Calculated properties

HSE gives the (O(C) + V(C)) complex in 4H-silicon carbide (4H polytype, charge -1, spin 1/2, on the hexagonal site of C and the quasi-cubic site of C, about Cs symmetry, nucleus: C with 4 Si at 1.84 to 2.19 Å, 2.19 Å from the atom with the most spin, mean of 2 alike) a smallest-magnitude principal value of the ¹³C hyperfine tensor of 63.6 MHz, a principal ¹³C hyperfine coupling constant of intermediate magnitude of 64.1 MHz, a largest-magnitude principal value of the ¹³C hyperfine tensor of 77.9 MHz and a core polarisation term of the ¹³C isotropic HFCC of -3.99 MHz.

HSE gives the point defect Cu(C) in diamond (carbon) (charge -1, spin 1, about C2v symmetry, nucleus: C with 4 C at 1.50 to 1.56 Å, 2.61 Å from the atom with the most spin, mean of 4 alike) a smallest-magnitude principal value of the ¹³C hyperfine tensor of -6.28 MHz, a principal ¹³C hyperfine coupling constant of intermediate magnitude of -8.06 MHz, a largest-magnitude principal value of the ¹³C hyperfine tensor of -8.60 MHz and a core polarisation term of the ¹³C isotropic HFCC of 0.74 MHz.